BaCoCu2 [R-3m]; r²SCAN+rVV10; ΔEf: 0.2 eV/atom
Ga2SeS [R3m]; r²SCAN+rVV10; directional harmonic mean hole mass ⟨1/mh*⟩⁻¹: 0.400 mₑ
LaNiAl [C2/m], +3.38% shear strain between [010] and [100]; HSE06; DOS near EF (about ±0.2 eV): 0.378 states/eV per atom; strain energy Es: 3.938 meV per atom; τ: 1.786 GPa
CaPtSb2 [P4/nmm]; SevenNet-0 (machine-learned potential); ΔEf: -0.7 eV/atom
Fe3Co4Si [I4/mmm]; PBEsol; ΔEf: -0.2 eV/atom
La3Pt2CuIn3 [P-62m]; SevenNet-l3i5 (machine-learned potential); softest optical mode frequency at q = 0 (negative if unstable): 59.03 cm-1
Hf2VNiSi4 [Pmm2]; PBEsol; volume per atom: 15 Å³ per atom
K2NaSbO4 [I-4]; r2SCAN (remark: doubtful); directional harmonic mean hole mass ⟨1/mh*⟩⁻¹: 7.734 mₑ
Tl2YBiS4 [Imma]; HSE06; calculated electronic band gap: 0.0 eV
α-CF4 [C2/c]; DD-RSH-CAM; calculated lowest direct bandgap: 18.03 eV
ScNb3Co8 [R3m], on the lattice of ScZr3Co8; HSE06; DOS near EF (about ±0.4 eV): 0.524 states/eV per atom; spin polarization near the Fermi level: 7.47 %; largest atomic spin magnetic moment: 1.954 μ_B
CdZn2STe2 [C222], +2% biaxial strain in the (001) plane; HSE06; calculated lowest direct bandgap: 0.840 eV; strain energy Es: 5.067 meV per atom; average of the two in-plane principal stresses (tension taken as positive): 1.591 GPa